Calculated properties

We ran vdW-DF-cx on BP (space group P63/mmc) (+0.5% strain applied along the [1-100] axis) and found that its elastic strain energy is 0.459 meV/atom and its σ_uniaxial (tensile > 0) is 1.878 GPa.

When AlCuTi2 (space group P4/mmm) (strained +5.4% in shear between [001] and [110]) is calculated with EAM (force field), the elastic strain energy is 6.681 meV/atom and the τ_shear is 2.480 GPa.

When NV (space group P63/mmc) (biaxial ε∥ = +0.5%, (0001) plane) is calculated with GFN1-xTB (tight binding), the elastic strain energy is 0.524 meV/atom and the average in-plane stress (tensile positive) is 1.168 GPa.

When HfSi4Ti2Zr (space group Pm) (biaxial ε∥ = +2%, (010) plane) is calculated with SevenNet-l3i5 (machine-learned potential), the elastic strain energy is 8.562 meV/atom and the average in-plane stress (tensile positive) is 4.064 GPa.

We ran MACE-MPA-0 (machine-learned potential) on O4TiV (space group Cm) (biaxially strained by +2.4% in the (010) plane, cell otherwise fixed) and found that its elastic strain energy is 13.82 meV/atom and its average in-plane stress (tensile positive) is 7.166 GPa.

We ran MACE-MPA-0+D3(BJ) (machine-learned potential) on In8S3Se5 (space group P3m1) (strained +2.25% in shear between [1-100] and [11-20]) and found that its elastic strain energy is 0.996 meV/atom and its τ_shear is 0.487 GPa.

When K3Sb (space group P63/mmc) (biaxial ε∥ = +1%, (0001) plane) is calculated with SevenNet-l3i5 (machine-learned potential), the elastic strain energy is 0.879 meV/atom and the average in-plane stress (tensile positive) is 0.316 GPa.

We ran BKS (force field) on SiO2 (space group Pna21) (-0.8% uniaxial strain along [001]) (remark: doubtful: it relaxed to a cell whose proportions differ from the given one's by over 8%) and found that its elastic strain energy is 0.412 meV/atom and its σ_uniaxial (tensile > 0) is -0.818 GPa.

When AlO4P (space group I-4) (biaxial ε∥ = -0.75%, (001) plane) is calculated with MACE-MPA-0 (machine-learned potential), the elastic strain energy is 0.232 meV/atom and the average in-plane stress (tensile positive) is -0.304 GPa.

We ran EAM (force field) on PtAgCuAl (space group Pmmm) (+1.2% uniaxial strain along [001]) (remark: doubtful: it relaxed to a cell whose proportions differ from the given one's by over 8%) and found that its elastic strain energy is 0.653 meV/atom and its σ_uniaxial (tensile > 0) is 1.208 GPa.

When GeSi (space group P-3m1) (biaxial ε∥ = -1.2%, (0001) plane) is calculated with PBEsol, the elastic strain energy is 4.074 meV/atom and the average in-plane stress (tensile positive) is -2.546 GPa.

When AlLaO6ScY (space group R3) (biaxial ε∥ = +0.8%, (10-10) plane) is calculated with PBE, the elastic strain energy is 1.165 meV/atom and the average in-plane stress (tensile positive) is 2.164 GPa.

When β-N4Si3 (biaxial ε∥ = +1.5%, (0001) plane) is calculated with PET-MAD-S 1.6 (machine-learned potential), the elastic strain energy is 7.773 meV/atom and the average in-plane stress (tensile positive) is 7.909 GPa.

We ran SCAN on GaInN3Sc (space group P3m1) (biaxial ε∥ = -1.6%, (10-10) plane) and found that its elastic strain energy is 7.721 meV/atom and its average in-plane stress (tensile positive) is -6.707 GPa.

We ran GFN1-xTB (tight binding) on Ga5PAs4 (space group R3m) (+1.5% biaxial strain in the (0001) plane) and found that its elastic strain energy is 3.887 meV/atom and its average in-plane stress (tensile positive) is 1.731 GPa.

We ran r2SCAN on zinc-blende AlN (+1% strain applied along the [001] axis) and found that its elastic strain energy is 0.650 meV/atom and its σ_uniaxial (tensile > 0) is 2.034 GPa.

When ScAlN2 (space group P4/mmm) (-2% biaxial strain in the (001) plane) is calculated with PET-MAD-S 1.6 (machine-learned potential), the elastic strain energy is 12.65 meV/atom and the average in-plane stress (tensile positive) is -10.75 GPa.

When Ge3Ni4Si (space group Pm) (biaxial ε∥ = +3%, (100) plane) is calculated with PBEsol (remark: doubtful), the elastic strain energy is 14.68 meV/atom.

We ran r2SCAN on N3Sc2Y (space group Immm) (+0.5% strain applied along the [100] axis) and found that its elastic strain energy is 0.302 meV/atom and its σ_uniaxial (tensile > 0) is 1.785 GPa.

We ran PBE on GeO4Si (space group Cmmm) (strained +3.38% in shear between [001] and [100]) and found that its elastic strain energy is 6.554 meV/atom and its τ_shear is 6.947 GPa.

When chalcopyrite CuInSe2 (biaxially strained by +2.4% in the (100) plane, cell otherwise fixed) is calculated with PET-OMat-S (machine-learned potential), the elastic strain energy is 9.909 meV/atom and the average in-plane stress (tensile positive) is 2.471 GPa.

When Al2CoNi (space group P4/mmm) (biaxial ε∥ = -3.6%, (110) plane) is calculated with EAM (force field), the elastic strain energy is -21.07 meV/atom and the average in-plane stress (tensile positive) is 5.410 GPa.

We ran PET-OMat-S (machine-learned potential) on NiO (space group R-3m) (uniaxial strain ∥ [11-20]: +2%, transverse dimensions constant) and found that its elastic strain energy is 3.422 meV/atom and its σ_uniaxial (tensile > 0) is 5.827 GPa.

When Hf2Ge (space group I4/mcm) (+1% biaxial strain in the (001) plane) is calculated with MACE-MPA-0 (machine-learned potential), the elastic strain energy is 3.316 meV/atom and the average in-plane stress (tensile positive) is 2.704 GPa.

When beta-GaN (biaxial ε∥ = +3%, (001) plane) is calculated with PBE, the elastic strain energy is 15.18 meV/atom and the average in-plane stress (tensile positive) is 6.721 GPa.

We ran PBE on In3GaP3As (space group R3m) (+1% biaxial strain in the (0001) plane) and found that its elastic strain energy is 1.977 meV/atom and its average in-plane stress (tensile positive) is 1.202 GPa.

We ran PBEsol on HfO6Pb2Zr (space group P4mm) (biaxial ε∥ = -1.6%, (110) plane) and found that its elastic strain energy is 7.408 meV/atom and its average in-plane stress (tensile positive) is -5.144 GPa.

When SnSiGe2 (space group Cm) (+2% biaxial strain in the (001) plane) is calculated with WC, the elastic strain energy is 7.653 meV/atom and the average in-plane stress (tensile positive) is 2.312 GPa.

When BiGe2Sb3Te8 (space group Pm) (strained +2.25% in shear between [100] and [010]) is calculated with PBEsol, the elastic strain energy is 1.301 meV/atom and the τ_shear is 0.569 GPa.

When In8IrLa2 (space group P4/mmm) (biaxially strained by +3.6% in the (001) plane, cell otherwise fixed) is calculated with CHGNet 0.3.0 (machine-learned potential), the elastic strain energy is 19.12 meV/atom and the average in-plane stress (tensile positive) is 3.156 GPa.

We ran PBEsol on Cs2I6Sn double perovskite (biaxial ε∥ = -0.75%, (001) plane) and found that its elastic strain energy is 0.113 meV/atom and its average in-plane stress (tensile positive) is -0.087 GPa.

We ran CHGNet 0.3.0 (machine-learned potential) on NaNbS2 (space group P63/mmc) (biaxial ε∥ = -3%, (11-20) plane) and found that its elastic strain energy is 9.638 meV/atom and its average in-plane stress (tensile positive) is -2.868 GPa.